Computed values

formula; space group; functional; theoretical bandgap [eV]
BaMoS3; No. 221; HSE12; 0.0